Calculated properties

With PET-OMat-S (machine-learned potential), we obtain for a Cl_Te center in Sc2AsTe (space group R-3m) (1 out of 7) a substitution energy of -0.34 eV.